Simulation summary

r²SCAN+rVV10 gives NiPSe3 [R-3] a layer thickness between outermost nuclei of 3.18 Å, a layer strain when freed of 0.0 %, a layer spacing in the crystal of 6.56 Å and a shortest contact between layers of 3.92 Å.
r2SCAN gives a (100)-oriented surface of Ti-Nb-Bi compound Ti2NbBi [#123] (top layer half a plane of Ti, then NbBi) a work function of 3.3 eV.
HSE06 gives N at the Se position in InBa3Se4Br [#140] (remark: further charges may be stable) a transition level above valence band (+3/+2) of 0.56 eV, a transition level below conduction band (+3/+2) of 2.58 eV, a transition level above valence band (+2/+1) of 0.61 eV, a transition level below conduction band (+2/+1) of 2.54 eV, a transition level above valence band (+1/-1) of 1.34 eV and a transition level below conduction band (+1/-1) of 1.81 eV.
HSE06 gives Cl on S's site in P2TeS6 [R3] (site 9b at -0.01 0.31 0.97) a transition level above valence band (+1/0) of 1.21 eV, a transition level below conduction band (+1/0) of 0.78 eV, a transition level above valence band (0/-1) of 1.27 eV and a transition level below conduction band (0/-1) of 0.72 eV.
r2SCAN gives Sr2FeMoO6 [I4/m] a magnetisation of 0.38 T and a spin polarisation at Fermi level of -100 %. As measured, it has a saturation magnetisation of 0.25 T (298 K).
r2SCAN gives the (001) surface of BaZn2P2 [I4/mmm] (ending in half a plane of Ba over P) (remark: The ionisation energy lies outside the usual range, so it may be wrong) a tensile surface stress averaged over directions of -0.4 N/m.
r2SCAN predicts that a neutral O vacancy in Ca2Ta2O7 [Fd-3m] (site 8a at 0.12 0.12 0.12, O-rich) has a defect formation energy of 6.2 eV.
HSE06 predicts that O vacancy in bixbyite In2O3 [Ia-3] (remark: shallow levels aren't counted) has a highest stable charge of 2 e and a lowest stable charge of 1 e.
r2SCAN predicts that a random alloy of C0.967Sn0.033 [Fd-3m] has a volume of 6 Å³/atom.
r²SCAN+rVV10 gives a (001)-oriented surface of GeTe2 [#122] (top layer Ge, then 2 Te and, on the other side, top layer 2 Te, then Ge) a mean surface energy of 0.43 J/m² and a mean tensile surface stress averaged over directions of 0.5 N/m.
r²SCAN with HSE06 band edges gives O vacancy in AgNO3 [R3c] (in equilibrium with the phases into which the crystal would decompose) (remark: further charges may be stable) a formation energy with Fermi level in mid gap of 1.18 eV.
r2SCAN predicts that a (100)-oriented surface of yttrium tungsten boride YWB4 [#55] (top layer B (out of YWB), then B, YW (out of YWB), B, B, B, B, YWB, B, B, YWB and B) has a calculated gap at face of 0.00 eV.
r²SCAN+rVV10 predicts that Hf2CBrCl [#156] has an exfoliation energy of 18.9 meV/Å², an exfoliation energy of 38 meV/atom, a layer states at Fermi level of 0.22 per eV per atom, a layer band overlap of 0.53 eV and a layer step in vacuum level of 0.25 eV.
HSE06 predicts that the (11-20) surface of Lu3AlO6 [R-3] (ending in half a plane of O over Lu, from the bulk band edges) has an ionization energy of 6.4 eV.
HSE06 gives a (001)-oriented surface of samarium erbium sulfide SmEr3S6 [#11] (top layer S, then Er, from the bulk band edges) (remark: 4f levels left out) an electron affinity of 3.7 eV.
r²SCAN with HSE06 band edges predicts that a Mo antisite on the Bi site in cesium bismuth molybdenum oxide Cs5BiMo4O16 [#15] has an emission width at 300 K (hole capture at charge 0) of 0.62 eV.